First-principles data

Ru2B (space group P-6m2), (10-11)-oriented surface by r²SCAN -> E_surf 2.92 J m-2
CaYHf3N5 (space group R3m) by r²SCAN -> K0 210 GPa
VW8In (space group R3m) by r²SCAN -> K0 267 GPa
Ca2Al2SiO7 (dicalcium aluminosilicate) (space group Cc) by r²SCAN -> ΔEf -3.25 eV per atom; vs lab value: Ca2Al2SiO7 (P-421m): formation enthalpy -3989.4 kJ/mol (298 K)
Co5Ga4As2 (space group R-3m) by r²SCAN -> shear modulus of elasticity 22 GPa, modulus of elasticity 58 GPa
AlWO4 (space group P21/c), (111)-oriented surface by r2SCAN+U -> VBM depth below vacuum 6.01 eV
Zr2AuN (space group Cmcm), (001)-oriented surface by r²SCAN -> E_surf 1.75 J m-2
CaMn2AsN (space group Cmcm) by r²SCAN -> shear modulus of elasticity 53 GPa, modulus of elasticity 128 GPa
Be2GaPN4 (space group Pc) by r²SCAN -> average volume per atom 8.6 Å^3/atom
Ag2CdGeSe4 (space group Pc) by r2SCAN+rVV10 -> K0 51 GPa
PbSn2WSe5 (space group Pc) by HSE06+D3 -> average volume per atom 23.9 Å^3/atom
K2Ba4SbAsO2 (space group Cmcm) by r2SCAN+rVV10 -> ΔEf -1.73 eV per atom